First-principles data

formula, space group, case, theory, result, measured
BeNi2Pd2, I4/mmm, "double counting: fixed, kelvin: 600", "PBEsol+DMFT at 600 K with a fixed double counting, paramagnetic", band gap of the paramagnetic state from DMFT 0.0 eV; correlation-induced mass enhancement calculated with DMFT 2.2; γ_DMFT per f.u. 48.2 mJ/(mol K²); largest long-lived local moment of the paramagnet along a single axis from dynamical mean-field theory 0.4 μB; largest equal-time local moment ⟨m_z²⟩^(1/2) from dynamical mean-field theory (DMFT) 1.03 μB, -
TiBr3, R-3c, "double counting: following, kelvin: 600", "PBEsol+DMFT at 600 K, paramagnetic", band gap of the paramagnetic state from DMFT 0.0 eV; largest long-lived local moment of the paramagnet along a single axis from dynamical mean-field theory 1.0 μB; largest equal-time local moment ⟨m_z²⟩^(1/2) from dynamical mean-field theory (DMFT) 1.46 μB, -
CsSb12V4, Im-3, "double counting: fixed, kelvin: 600", "PBEsol+DMFT at 600 K with a fixed double counting, paramagnetic", band gap of the paramagnetic state from DMFT 0.0 eV; largest long-lived local moment of the paramagnet along a single axis from dynamical mean-field theory 2.6 μB; largest equal-time local moment ⟨m_z²⟩^(1/2) from dynamical mean-field theory (DMFT) 3.00 μB, -
γ-MnO2, C2/m, "double counting: following, kelvin: 600", "PBEsol+DMFT at 600 K, paramagnetic", band gap of the paramagnetic state from DMFT 1.7 eV; largest long-lived local moment of the paramagnet along a single axis from dynamical mean-field theory 2.9 μB; largest equal-time local moment ⟨m_z²⟩^(1/2) from dynamical mean-field theory (DMFT) 3.13 μB, "MnO2 (β, P42/mnm): band gap = 0.26 eV"
Ba3CrO3Sb, P63/m, "double counting: following, kelvin: 600", "PBEsol+DMFT at 600 K, paramagnetic", band gap of the paramagnetic state from DMFT 0.4 eV; largest long-lived local moment of the paramagnet along a single axis from dynamical mean-field theory 2.8 μB; largest equal-time local moment ⟨m_z²⟩^(1/2) from dynamical mean-field theory (DMFT) 2.94 μB, -
FeGdSi, P4/nmm, "double counting: fixed, kelvin: 600", "PBEsol+DMFT at 600 K with a fixed double counting, paramagnetic", band gap of the paramagnetic state from DMFT 0.0 eV; correlation-induced mass enhancement calculated with DMFT 2.4; γ_DMFT per f.u. 21.7 mJ/(mol K²); long-time local moment from DMFT 1.2 μB; instantaneous local moment from dynamical mean-field theory 2.09 μB, -
orthorhombic CaMoO3, -, "double counting: following, kelvin: 600", "PBEsol+DMFT at 600 K, paramagnetic", band gap of the paramagnetic state from DMFT 0.0 eV; correlation-induced mass enhancement calculated with DMFT 2.4; γ_DMFT per f.u. 21.3 mJ/(mol K²); largest long-lived local moment of the paramagnet along a single axis from dynamical mean-field theory 1.2 μB; largest equal-time local moment ⟨m_z²⟩^(1/2) from dynamical mean-field theory (DMFT) 1.97 μB, -
HMnN3Sr3, P63/m, "double counting: fixed, kelvin: 600", "PBEsol+DMFT at 600 K with a fixed double counting, paramagnetic", band gap of the paramagnetic state from DMFT 0.0 eV; correlation-induced mass enhancement calculated with DMFT 2.0; γ_DMFT per f.u. 49.4 mJ/(mol K²); largest long-lived local moment of the paramagnet along a single axis from dynamical mean-field theory 1.1 μB; largest equal-time local moment ⟨m_z²⟩^(1/2) from dynamical mean-field theory (DMFT) 1.96 μB, -
La2MnAlO6, P21/c, "u: 7.5, double counting: following, kelvin: 600", "PBEsol+DMFT at 600 K with U = 7.5 eV, paramagnetic", band gap of the paramagnetic state from DMFT 1.1 eV; largest long-lived local moment of the paramagnet along a single axis from dynamical mean-field theory 3.9 μB; largest equal-time local moment ⟨m_z²⟩^(1/2) from dynamical mean-field theory (DMFT) 3.96 μB, -
Hg2Pd3Se6V, P-3m1, "double counting: fixed, kelvin: 600", "PBEsol+DMFT at 600 K with a fixed double counting, paramagnetic", band gap of the paramagnetic state from DMFT 0.0 eV; correlation-induced mass enhancement calculated with DMFT 3.2; γ_DMFT per f.u. 59.5 mJ/(mol K²); largest long-lived local moment of the paramagnet along a single axis from dynamical mean-field theory 2.0 μB; largest equal-time local moment ⟨m_z²⟩^(1/2) from dynamical mean-field theory (DMFT) 2.43 μB, -
Fe3Ni3O8, R-3m, "double counting: fixed, kelvin: 1200", "PBEsol+DMFT at 1200 K with a fixed double counting, paramagnetic", band gap of the paramagnetic state from DMFT 0.0 eV; largest long-lived local moment of the paramagnet along a single axis from dynamical mean-field theory 3.9 μB; largest equal-time local moment ⟨m_z²⟩^(1/2) from dynamical mean-field theory (DMFT) 3.98 μB, -
AlGeH2Ti6, Fm-3m, "double counting: fixed, kelvin: 600", "PBEsol+DMFT at 600 K with a fixed double counting, paramagnetic", band gap of the paramagnetic state from DMFT 0.0 eV; correlation-induced mass enhancement calculated with DMFT 1.2; γ_DMFT per f.u. 42.4 mJ/(mol K²); largest long-lived local moment of the paramagnet along a single axis from dynamical mean-field theory 0.2 μB; largest equal-time local moment ⟨m_z²⟩^(1/2) from dynamical mean-field theory (DMFT) 1.64 μB, -